PBE run on RbLiNb2Se6 [R32] finished: ΔH_f = -0.72 eV atom⁻¹
BLYP run on IrPd2Au3 [C2/m] finished: ΔH_f = 0.14 eV atom⁻¹
PBE+U run on FeBi2O4 [P4/ncc] finished: ΔH_f = -1.60 eV atom⁻¹
r²SCAN run on VFe2Al [Fm-3m] (remark: doubtful: it includes the strain energy of another functional's geometry) finished: ΔH_f = -0.28 eV atom⁻¹
SevenNet-0 (machine-learned potential) run on HfTaGe2Si2 [C2] finished: ΔH_f = -0.42 eV atom⁻¹
r²SCAN run on β-Mg2P2O7 [C2/m] finished: ΔH_f = -2.83 eV atom⁻¹
LDA run on In2GaSb2As [Cm] (remark: doubtful: it includes the strain energy of another functional's geometry) finished: ΔH_f = -0.11 eV atom⁻¹
r²SCAN run on TaCrN2 [P3m1] (remark: doubtful: it includes the strain energy of another functional's geometry) finished: ΔH_f = -0.72 eV atom⁻¹